TiRu4Ga5 (P-3m1), (01-12) surface / r2SCAN / surface formation energy: 1.58 J/m²
Pd3AuN (Pm-3m) / r2SCAN / shear modulus: 35 GPa / tensile modulus: 99 GPa
orthorhombic LiSbO3 (lithium antimonate) (Pnna) / r2SCAN+rVV10, averaged at 300 K / average hole effective mass: 2.53 m₀
tetragonal LiCuI2 (I-42d), Te(I) center / r2SCAN, against HSE06's band edges / acceptor charge transition level referenced to the VBM: 1.40 eV / min(E_T − E_V, E_C − E_T) for the deepest defect level: 1.40 eV / acceptor PL peak energy: 2.14 eV / classical carrier capture barrier ΔE_b: 6.24 eV
rhombohedral YBiAl2O6 (R3) / r2SCAN / ρ: 7.06 g/cm^3 / formation energy with respect to competing phases: 67 meV per atom / cohesive energy per atom: 5.98 eV atom⁻¹
triclinic Rb4Nb4SbO6(B2O5)3(BO3) (P1) / r2SCAN / STH binding energy: 1.14 eV / self-trapped hole level depth: 2.46 eV
orthorhombic LiEu2YS4 (Pnma) / r2SCAN / mean surface energy of the equilibrium morphology: 0.51 J/m² / fraction of the Wulff shape covered by the predominant {hkl} family: 66 % / flatness of the equilibrium crystal shape: 1.01 / elongation of the equilibrium morphology: 1.03 / equilibrium morphology sphericity: 0.82 / formation energy at a particle size of 5 nm: -2.142 eV atom⁻¹
monoclinic LuBiO4(111) (P2/c) / r2SCAN / surface formation energy: 1.05 J/m²
Zn4Ge5P6Te (F-43m) / HSE06 / computed band gap: 0.57 eV
monoclinic MgSi30As34 (C2/m) / r2SCAN+rVV10 / heat of formation: -0.09 eV atom⁻¹
K2BaAu4 (Pmma) / r2SCAN / shear modulus: 12 GPa / tensile modulus: 31 GPa
orthorhombic MgHf3N (Cmcm) / r2SCAN / shear modulus: 78 GPa / tensile modulus: 194 GPa